Calculated properties

r2SCAN meta-GGA predicts that Gd2Cu6P5 (I4/mmm) (remark: the magnetic order is undecided) has a maximum local magnetic moment of 7.03 μB, a saturation magnetic polarisation J_s of 0.82 T, a spin polarization ratio at the Fermi energy (absolute value) of 12 % and an energetic preference for ferromagnetism over the lowest-lying alternative ordering of 2 meV per magnetic atom.
r2SCAN meta-GGA gives Ba5(BO3)3Br (C2221) a net magnetization of 0.00 μ_B/atom.
r2SCAN meta-GGA gives Ta3Mn8Al5 (I4/mmm) an E_form of -0.24 eV atom⁻¹.
rev-vdW-DF2 predicts that TiBr (P-3m1) has a net magnetization of 0.00 μ_B/atom.